First-principles data

crystal; space group; case; functional; remark; result
Tl4TiS4; P21/c; start: r²SCAN; GW (G0W0 from r2SCAN); -; calculated energy band gap 3.34 eV
hexagonal Si₂Ta(0001); -; -; r2SCAN; on (0001), with the saddle 0.46 eV below the gas; DFT-r2SCAN reaction barrier for H₂ dissociation starting from the free molecule and clean surface 0 eV
MgO₂Sr₂Te; P4/mmm; -; r2SCAN+rVV10; -; compression modulus 71 GPa
BRe; P-3m1; -; r2SCAN; -; enthalpy of formation -0.37 eV per atom
CaNi₄Si₄Y; P4mm; -; r2SCAN; -; enthalpy of formation -0.75 eV per atom
C₂O₇S; C2; -; r2SCAN+rVV10; -; magnetic moment 0.00 Bohr magnetons per atom
F₁₆MoO₁₆P₈Tl₇; C2/m; -; r2SCAN+rVV10; -; "ρ 4.99 g/cc; energy relative to the most stable decomposition products 123 meV per atom; cohesive energy 4.52 eV per atom; electronic density of states at the Fermi level N(EF) 0.00 per eV per atom"
As₁₃BaS₇Sc₁₉; Pmmm; -; r2SCAN; -; "G-modulus 60 GPa; tensile modulus 147 GPa"